PBE predicts that MgAl2S4 (I-42m, #121) has a net magnetic moment μ of 0.00 μB per atom.
r²SCAN+rVV10 gives Rb4BiAs3 (C222_1, #20) a net magnetic moment μ of 0.00 μB per atom.
r²SCAN predicts that K2MgCoF6 (Fm-3m, #225) has a net magnetic moment μ of 0.00 μB per atom.
r²SCAN predicts that Cu4Zn3 (C2/m, #12) has a net magnetic moment μ of 0.00 μB per atom.
r²SCAN+U gives K2NiO3 (C2/c, #15) a net magnetic moment μ of 0.00 μB per atom.
r²SCANh predicts that Co2P3O10 (P21/m) has a net magnetic moment μ of 0.00 μB per atom.
vdW-DF-cx gives Bi2Sn3Br6 (R-3m, #166) a net magnetic moment μ of 0.00 μB per atom.
r²SCAN+rVV10 predicts that Cd2Si2SbAs3 (C2, #5) has a net magnetic moment μ of 0.00 μB per atom.
PBE predicts that CsCdP (P4/nmm, #129) has a net magnetic moment μ of 0.00 μB per atom.
r²SCAN gives CoRhO4 (P2/m, #10) a net magnetic moment μ of 0.30 μB per atom.
r²SCAN+D4 gives Rh2TeBr4Cl (P-1) a net magnetic moment μ of 0.00 μB per atom.
r²SCAN+U predicts that KCrCl3 (Ibam) has a net magnetic moment μ of 0.80 μB per atom.
PBEsol gives RhPd2H5 (I-4m2) a net magnetic moment μ of 0.00 μB per atom.
r²SCAN+rVV10 gives Ba2Cd (P4/mmm, #123) a net magnetic moment μ of 0.00 μB per atom.
r²SCAN gives Ba2Cu5P7 (P-4m2) a net magnetic moment μ of 0.00 μB per atom.
r²SCAN+rVV10 gives HS2O4Cl3 (P-1, #2) a net magnetic moment μ of 0.00 μB per atom.